Calculated properties

vdW-DF2 predicts that substitutional Nb on the vanadium site (site 3 of 3) in V$_{10}$Si$_{6}$C [P-31m, trigonal] (1 out of 20) has a D(E) averaged from about 0.4 eV below to about 0.4 eV above E$_{F}$ of 0.718 states/eV per atom.
vdW-DF2 predicts that substitutional Mn on the Cd site in chalcopyrite CdGeAs$_{2}$ (1 out of 8) has a net magnetic moment of the simulation cell (spin only) of 4.926 Bohr magnetons and a largest single-site spin moment (m$_{max}$) of 3.972 Bohr magnetons.
DFT (r2SCAN) predicts that the (311) face of blue gold (AuIn$_{2}$) (9.9 Å thin film) has a WF of 4.35 eV.
EAM (force field) gives the (100) surface of NiCu2Al [I-4m2] (7.2 Å film) a surface energy per unit area of 1.48 J/m².
hybrid DFT (HSE06) gives substitutional Mo on the Ga site in Ga$_{2}$S$_{2}$Te [I4$_{1}$md, tetragonal] (1 out of 16) (remark: doubtful: the run may have ended in a false, metastable or unconverged electronic or spin state) a doped-site bond distance d$_{avg}$, averaged over the 4 nearest neighbours of 2.410 Å.
DFT (LDA) predicts that NiCu$_{2}$Sn$_{4}$ [R-3m, rhombohedral] has a D(E) averaged from about 0.2 eV below to about 0.2 eV above E$_{F}$ of 0.400 states/eV per atom.
TASK gives Pb$_{8}$Sn$_{2}$S$_{8}$TeSe [Amm2, orthorhombic] a calculated VBM–CBM gap of 1.35 eV.
DFT (r2SCAN) gives a neutral Ti-on-Mo antisite in Ti3MoSi4 [Pm] (32-atom cell) a D(E) averaged from about 0.4 eV below to about 0.4 eV above E$_{F}$ of 0.499 states/eV per atom.